First-principles data

## LaCa3Te4 [Cmmm, No. 65]
r2SCAN results
theoretical energy band gap: 0.00 eV

## NpCo2Si2 [I4/mmm]
WC results
remark: not the ground state
theoretical energy band gap: 0.00 eV

## HfAg3NaS4 [P-43m, No. 215]
HSE06 results
theoretical energy band gap: 2.40 eV

## AuIr2Zr [P4/mmm, No. 123], +2% strain applied along the [001] axis
PBEsol results
theoretical energy band gap: 0.00 eV

## ScPt2Cd [P4/mmm], on the lattice of ScPt2Zn
PBEsol+SOC results
theoretical energy band gap: 0.00 eV

## LiICl2 [P63/mmc], at 2 GPa
vdW-DF-cx results
theoretical energy band gap: 0.34 eV

## Nb2Hf2Ge3 [R-3m, No. 166]
PBEsol+DMFT results
theoretical energy band gap: 0.00 eV

## InCo2MnN [P4/mmm, No. 123], -0.8% strain applied along the [001] axis
PBEsol+DMFT results
theoretical energy band gap: 0.00 eV

## Hf3SnO2 [C2/m]
HSEsol results
theoretical energy band gap: 0.00 eV

## Tl2ScYSe4 [P-1, No. 2], P-1-type ordering
r2SCAN results
theoretical energy band gap: 1.20 eV

## ordered Cs0.5Rb0.5H [P4/mmm, No. 123], (110) biaxial strain, ε = +2.4%
AM05 results
theoretical energy band gap: 2.25 eV

## YBiO4 [I41/amd]
DD-r²SCANH results
theoretical energy band gap: 2.83 eV

## VAu2 [Cmcm]
PBEsol+DMFT results
theoretical energy band gap: 0.00 eV

## Al4IrCaSi2 [P4/mmm, No. 123]
r2SCAN results
theoretical energy band gap: 0.00 eV

## Ti2TlN [R3m]
optPBE-vdW results
theoretical energy band gap: 0.00 eV

## PtCu2 [P-3m1, No. 164]
r²SCAN+SOC results
theoretical energy band gap: 0.00 eV

## Fe5Hf [F-43m, No. 216], (001) biaxial strain, ε = +2%
HSE06 results
theoretical energy band gap: 0.00 eV

## Sr2AuCuP2 [P-6m2]
HSE06 results
remark: doubtful
theoretical energy band gap: 0.31 eV

## Hf2CS MAX phase
OFR2 results
theoretical energy band gap: 0.00 eV

## Al4Ni5Ge [P4/mmm, No. 123]
LDA results
theoretical energy band gap: 0.00 eV

## AuAgIr4Y6 [I4/mmm, No. 139]
HSEsol results
theoretical energy band gap: 0.00 eV

## Bi4IrCo3Ti4 [P-43m, No. 215]
mBJ results
theoretical energy band gap: 0.61 eV

## C6H8N2O2 [P2_1/c, No. 14], at 0.5 GPa
HSE12s results
theoretical energy band gap: 3.21 eV

## InWCa2O6 [Fm-3m, No. 225], at 4 GPa
PBEsol results
theoretical energy band gap: 0.00 eV